Calculated properties

AlCo3Mo2 (space group Cmmm) / MACE-MPA-0 (machine-learned potential) / volume: 13 Å³ per atom
Ba2IrPtS6 (space group Fm-3m) / LAK (remark: doubtful) / DOS within ~0.2 eV of EF: 1.357 states/eV per atom
Ir8Nb (space group I4/mmm) / WC / DOS within ~0.2 eV of EF: 0.875 states/eV per atom
Al2CuInO4 (space group P-6m2), [11-20] axis strained uniaxially by -2.25% / WC / volume: 11 Å³ per atom
RhTaTi2 (space group Ama2) / DFT-r2SCAN / formation energy per atom: -0.4 eV per atom
HgCdTl4Si2S8 (space group P-42m) / MVS / photon energy at which the absorption coefficient reaches 10 μm⁻¹: 2.484 eV / optical reflectivity at a wavelength of 589 nm: 25.33 % / refractive index n (λ = 589 nm): 3.026 / refractive index n (λ = 193 nm): 1.931 / 193 nm extinction coefficient: 1.907
MnGeSe4 (space group C2/m), spins alternating (110) planes / r2SCAN+rVV10 / net magnetization: 0.0 μB/atom
PbSn2MgTe4 (space group P2/m) / WC / lowest optical phonon frequency at Γ (imaginary shown as negative): 31.44 cm⁻¹
PbSnS2 (space group P21/m) / rev-vdW-DF2 / volume: 25 Å³ per atom
Ca2Co3As4 (space group P4mm) / PBEsol+SOC / calculated band gap: 0.0 eV
PbK2Cl4 (space group C2/m) / WC / formation energy per atom: -1.8 eV per atom
SnHf4Se6Te4 (space group P3m1) / DFT-HSE06 / calculated band gap: 0.0 eV
Al2CuAg2 (space group I4mm) / DFT-r2SCAN / DOS within ~0.2 eV of EF: 0.290 states/eV per atom
Ag2BaSiO3Se (space group Cmm2), under biaxial strain of +1% in the (100) plane / DFT-HSE06 / calculated band gap: 1.2 eV
ZnPbMg2Se4 (space group Pm) / DFT-HSE06 / formation energy per atom: -1.0 eV per atom
Zn2SeO (space group P-4m2) / DFT-r2SCAN / compression modulus: 96 GPa